First-principles data

When AlI2(ads) → AlI(ads) + I(ads) on NiAl(110) with mixed Al/Ni termination is calculated with optB88-vdW//rev-vdW-DF2 (remark: this method puts whole depositions too far uphill), the ΔE of reaction with adsorbates at infinite separation is -0.03 eV. When one CO molecule in borophosphosilicate glass with three B and two P to 14 Si (modelled as Si28B6P4O75) (at one cell's bottleneck, in a ring of 7 Si, 2 B and 9 O atoms, centred 2.34 Å from the nearest atom of the undisturbed glass, closest contact C to O 2.61 Å, at the transition state) is calculated with r2SCAN+rVV10 (remark: the glass is a bond-switching model), the net molecular charge (Bader) is -0.02 e, the molecular bond length is 1.140 Å, the displacement of the most displaced atom of the amorphous host is 0.56 Å and the host strain energy is 0.27 eV. When a regular In-O bond near the interface of amorphous Al2O3 on amorphous In3GaZn2O8 (3.3 Å into the amorphous In3GaZn2O8 from interface 2, total charge 0, reaction: In-O + H2 → In-H + H-O) is calculated with DFT (r2SCAN) (remark: one path at one site in one model; the bonds that change differ from those named; an end point may not be fully relaxed; not checked against measurements), the initial-state energy relative to the isolated neutral site and gas-phase H2 is 0.49 eV. We ran LAK on r2SCAN geometries on an O atom (bonded to 1 In and 3 Zn at 1.96 to 2.10 Å) in a-In-Zn-O (cation ratio In:Zn = 1:3) (quenched, defect-free, sample ID 3) (remark: such values missed their lab check; a learned potential made the glass) and found that its ¹⁷O QCC (C_Q) is 1.44 MHz. We ran ωB97M-V/SMD//B3LYP-D4 with 12 explicit outer waters and a learned potential's vibrations on the aqueous conversion of [WO3F(OH)]²⁻ (trigonal bipyramidal, singlet) to [WO2F(OH)3]²⁻ (octahedral, singlet) (balanced by liquid water) (remark: not checked against measurements; unsure by about 10 kJ/mol) and found that its standard Gibbs free energy change at 25 °C is 3.0 kJ mol⁻¹. When the AlF2 + F channel of gas-phase AlF3 dissociation is calculated with ωB97M-V//ωB97X-D3(BJ) (remark: not checked against measurements), the bond dissociation energy at 0 K is 6.64 eV. When a pair of neutral He and La atoms in vacuum (most stable electronic state found, E = 0 for the dissociated atoms) is calculated with scalar-relativistic MP2 (remark: not checked against measurements), the V(r = 2.4 Å) is 0.429 eV, the V(r = 2.6 Å) is 0.357 eV, the V(r = 2.8 Å) is 0.307 eV, the V(r = 3 Å) is 0.263 eV and the V(r = 3.25 Å) is 0.216 eV. We ran DFT (r2SCAN) on a nearest-neighbor N(O)–P(Si) pair in α-quartz SiO2 (charge 0, atom: N with 1 P at 1.52 Å and 1 Si at 1.65 Å, part of the defect) and found that its net Bader charge on N in the ground state is -2.14 e.